First-principles data

| Formula | Space group | Case | Theory | Result | observed |
|---|---|---|---|---|---|
| MoCo3 | I4/mmm | neutral molybdenum vacancy defect, 32-atom cell, Mo-rich growth conditions | PET-OMat-S (machine-learned potential) | formation energy 2.75 eV | - |
| Mo | Im-3m | - | HSE | density of states within about 0.4 eV of the Fermi level 0.460 states/eV per atom; shear modulus (Hill average) 140.2 GPa; Young's modulus (Hill average) 362.2 GPa; elastic constant C11 537.6 GPa; elastic constant C12 165.3 GPa; elastic constant C44 115.8 GPa | shear modulus = 116 GPa (bcc), Young's modulus = 325 GPa (bcc), C11 = 441 GPa (cubic, single crystal, 298 K, adiabatic), C12 = 176 GPa (bcc), C44 = 109 GPa (bcc, single crystal, 300 K) |
| Ge5Se6 | C2/m | neutral Ge vacancy (site 1 of 3), 33-atom cell, Ge-rich | GGA-PBEsol | formation energy 1.08 eV | - |
| MnCu2In | Fm-3m | Re substituting for Mn, 1 in 8 | GGA-PBEsol | density of states within about 0.4 eV of the Fermi level 0.382 states/eV per atom; spin polarisation near the Fermi level -19.60 %; largest spin moment on one atom 3.718 μB | - |